DFT results

HSE06 predicts that a vacancy on the phosphorus sublattice in cubic GaP (overall spin moment 1 μB when the defect charge is 0, 0 μB when it is -1) (remark: one charge is never the lowest (negative U); such values missed their lab check) has a full width at half maximum of the emission band at 0 K for electron capture at charge 0 of 0.20 eV and a FWHM at 0 K of the luminescence from hole capture by a centre of charge -1 of 0.17 eV.
r2SCAN gives a vacancy on the oxygen sublattice next to carbon substituting for oxygen in corundum (Al2O3) (overall spin moment 0 μB when the defect charge is 0, 1 μB when it is -1) (remark: a lower electronic state was found; such values missed their lab check) a full width at half maximum of the emission band at 0 K for electron capture at charge 0 of 0.71 eV and a FWHM at 0 K of the luminescence from hole capture by a centre of charge -1 of 0.66 eV.
DD-r2SCAN predicts that interstitial oxygen next to interstitial hydrogen in 4H-SiC (total magnetic moment 1 μB for q = 0 and 0 μB for q = -1, metastable configuration at q = -1) (remark: one charge is never the lowest (negative U); such values missed their lab check) has a FWHM at 0 K of the luminescence from hole capture by a centre of charge -1 of 0.43 eV.
HSE06 predicts that interstitial hydrogen next to a vacancy on the hafnium sublattice in baddeleyite-type HfO2 (overall spin moment 1 μB when the defect charge is 0, 0 μB when it is -1) (remark: such values missed their lab check) has a full width at half maximum of the emission band at 0 K for electron capture at charge 0 of 0.58 eV.
DD-r2SCAN predicts that a substitutional carbon dopant next to a substitutional carbon dopant in diamond-cubic Ge (overall spin moment 1 μB when the defect charge is -1, 0 μB when it is -2) (remark: the spin is unsure; the pair isn't bound at some charges; such values missed their lab check) has a FWHM at 0 K of the luminescence from hole capture by a centre of charge -2 of 0.11 eV.
DD-r2SCAN predicts that Ge on C's site next to Mg on C's site in C (space group Fd-3m) (net spin 0 μB at charge 0 and 1 μB at charge -1) (remark: it has rearranged away from the named sites; such values missed their lab check) has a FWHM at 0 K of the luminescence from hole capture by a centre of charge -1 of 0.51 eV.
DD-r2SCAN gives Pt on Si's site next to interstitial C in diamond cubic Si (space group Fd-3m) (net spin 0 μB at charge 0 and 1 μB at charge -1, in a metastable form at charge -1) (remark: the same atoms are lower as another defect; the spin is unsure; such values missed their lab check) a full width at half maximum of the emission band at 0 K for electron capture at charge 0 of 0.09 eV and a FWHM at 0 K of the luminescence from hole capture by a centre of charge -1 of 0.08 eV.
HISS predicts that rhenium substituting for aluminum in wurtzite AlN (space group P6_3mc, #186) (total magnetic moment 5 μB for q = -1 and 4 μB for q = -2, metastable configuration at q = -2) (remark: such values missed their lab check) has a FWHM at 0 K of the luminescence from hole capture by a centre of charge -2 of 0.45 eV.
DD-r2SCAN gives gold substituting for titanium in tetragonal SrTiO3 (space group I4/mcm, #140) (overall spin moment 1 μB when the defect charge is 0, 0 μB when it is -1) (remark: one charge is never the lowest (negative U); depends on the cell's size; may include a distortion of the host itself; such values missed their lab check) a FWHM at 0 K of the luminescence from hole capture by a centre of charge -1 of 0.48 eV.
r2SCAN gives Cr on In's site in zinc-blende InP (space group F-43m) (net spin 2 μB at charge +1 and 3 μB at charge 0) (remark: may be a broken-symmetry spin state; such values missed their lab check) a full width at half maximum of the emission band at 0 K for electron capture at charge +1 of 0.15 eV.
r2SCAN predicts that an antimony-on-gallium antisite defect in zinc-blende GaSb (space group F-43m, #216) (overall spin moment 0 μB when the defect charge is +2, 1 μB when it is +1) (remark: such values missed their lab check) has a full width at half maximum of the emission band at 0 K for electron capture at charge +2 of 0.07 eV.
r2SCAN predicts that interstitial C in monoclinic ZrO2 (space group P21/c) (net spin 0 μB at charge +2 and 1 μB at charge +1) (remark: one charge is never the lowest (negative U); the host also self-traps holes; such values missed their lab check) has a FWHM at 0 K of the luminescence from hole capture by a centre of charge +1 of 0.68 eV.
HISS gives a vacancy on the scandium sublattice in cubic Sc2O3 (space group Ia-3, #206) (Sc sublattice position coordinated by 6 O atoms, mean separation 2.12 Å, total spin magnetization 1 μB (charge state +2), 0 μB (charge state +1)) (remark: the same atoms are lower as another defect; the spin is unsure; may be a broken-symmetry spin state; such values missed their lab check) a full width at half maximum of the emission band at 0 K for electron capture at charge +2 of 0.65 eV.
r2SCAN predicts that copper substituting for yttrium in C-type Y2O3 (Y sublattice position coordinated by 6 O atoms, mean separation 2.28 Å, total spin magnetization 1 μB (charge state -1), 0 μB (charge state -2)) (remark: it has rearranged away from the named sites; the host also self-traps holes; such values missed their lab check) has a FWHM at 0 K of the luminescence from hole capture by a centre of charge -2 of 0.46 eV.
r2SCAN gives niobium substituting for cadmium in zinc-blende CdTe (space group F-43m, #216) (overall spin moment 1 μB when the defect charge is +2, 2 μB when it is +1) (remark: one charge would lose its carrier to a band; such values missed their lab check) a full width at half maximum of the emission band at 0 K for electron capture at charge +2 of 0.14 eV.
r2SCAN predicts that fluorine substituting for oxygen in hafnon (HfSiO4) (overall spin moment 1 μB when the defect charge is 0, 0 μB when it is -1) (remark: one charge is never the lowest (negative U); such values missed their lab check) has a FWHM at 0 K of the luminescence from hole capture by a centre of charge -1 of 0.71 eV.
HISS gives tungsten substituting for indium next to tin substituting for gallium in InGaZnO4 (space group P2/m, #10) (ordered cation arrangement, at the In site with 6 O nearest neighbours, mean distance 2.19 Å, net magnetization 1 μB in charge state +3 and 2 μB in charge state +2) (remark: the same atoms are lower as another defect; the pair isn't bound at some charges; such values missed their lab check) a FWHM at 0 K of the luminescence from hole capture by a centre of charge +2 of 0.47 eV.
r2SCAN gives Cr on Al's site in zinc-blende AlAs (space group F-43m) (net spin 3 μB at charge 0 and 4 μB at charge -1) (remark: such values missed their lab check) a full width at half maximum of the emission band at 0 K for electron capture at charge 0 of 0.14 eV and a FWHM at 0 K of the luminescence from hole capture by a centre of charge -1 of 0.15 eV.
HISS predicts that copper substituting for magnesium in periclase (MgO) (overall spin moment 1 μB when the defect charge is 0, 0 μB when it is -1) (remark: such values missed their lab check) has a full width at half maximum of the emission band at 0 K for electron capture at charge 0 of 0.78 eV and a FWHM at 0 K of the luminescence from hole capture by a centre of charge -1 of 0.74 eV.
DD-r2SCAN predicts that nickel substituting for silicon in Si2N2O (space group Cmc2_1, #36) (overall spin moment 4 μB when the defect charge is 0, 3 μB when it is -1) (remark: the spin is unsure; such values missed their lab check) has a full width at half maximum of the emission band at 0 K for electron capture at charge 0 of 0.66 eV and a FWHM at 0 K of the luminescence from hole capture by a centre of charge -1 of 0.60 eV.
HISS gives zinc substituting for indium in c-In2O3 (6-fold O-coordinated In site, mean distance 2.19 Å, total magnetic moment 1 μB for q = 0 and 0 μB for q = -1, metastable configuration for q = 0) (remark: the same atoms are lower as another defect; such values missed their lab check) a full width at half maximum of the emission band at 0 K for electron capture at charge 0 of 0.54 eV.
HISS predicts that vanadium substituting for germanium in tetragonal GeO2 (overall spin moment 1 μB when the defect charge is 0, 2 μB when it is -1) (remark: such values missed their lab check) has a full width at half maximum of the emission band at 0 K for electron capture at charge 0 of 0.68 eV and a FWHM at 0 K of the luminescence from hole capture by a centre of charge -1 of 0.67 eV.
DD-r2SCAN gives interstitial hydrogen next to oxygen substituting for nitrogen in β-Si3N4 (3-fold Si-coordinated N site, mean distance 1.73 Å, total magnetic moment 1 μB for q = -1 and 0 μB for q = -2, metastable configuration for q = -2) (remark: one charge is never the lowest (negative U); a lower electronic state was found; the pair isn't bound at some charges; such values missed their lab check) a FWHM at 0 K of the luminescence from hole capture by a centre of charge -2 of 0.83 eV.
DD-r2SCAN predicts that nitrogen substituting for oxygen in anatase (TiO2) (overall spin moment 1 μB when the defect charge is 0, 0 μB when it is -1) (remark: one charge is never the lowest (negative U); the host also self-traps holes; such values missed their lab check) has a FWHM at 0 K of the luminescence from hole capture by a centre of charge -1 of 0.61 eV.
HISS predicts that a vacancy on the germanium sublattice next to carbon substituting for silicon in zinc-blende SiGe (ordered-alloy cell, N↑ − N↓ equivalent to 0 μB with defect charge 0 and 1 μB with defect charge -1) (remark: the same atoms are lower as another defect; the spin is unsure; may be a broken-symmetry spin state; such values missed their lab check) has a FWHM at 0 K of the luminescence from hole capture by a centre of charge -1 of 0.07 eV.
HSE06 predicts that a vacancy on the arsenic sublattice next to tin substituting for gallium in ZB GaAs (overall spin moment 0 μB when the defect charge is 0, 1 μB when it is -1) (remark: the same atoms are lower as another defect; such values missed their lab check) has a FWHM at 0 K of the luminescence from hole capture by a centre of charge -1 of 0.11 eV.
HSE06 gives a vacancy on the nitrogen sublattice next to iron substituting for gallium in α-GaN (overall spin moment 4 μB when the defect charge is 0, 3 μB when it is -1) (remark: such values missed their lab check) a FWHM at 0 K of the luminescence from hole capture by a centre of charge -1 of 0.41 eV.
DD-r2SCAN predicts that a vacancy on the zinc sublattice next to copper substituting for zinc in wurtzite ZnO (total magnetic moment 2 μB for q = -1 and 1 μB for q = -2, metastable configuration at q = -1) (remark: such values missed their lab check) has a full width at half maximum of the emission band at 0 K for electron capture at charge -1 of 0.42 eV.
DD-r2SCAN predicts that chromium substituting for lanthanum in A-type La2O3 (total magnetic moment 4 μB for q = -1 and 5 μB for q = -2, metastable configuration at q = -1) (remark: one charge is never the lowest (negative U); the spin is unsure; the host also self-traps holes; such values missed their lab check) has a FWHM at 0 K of the luminescence from hole capture by a centre of charge -2 of 0.51 eV.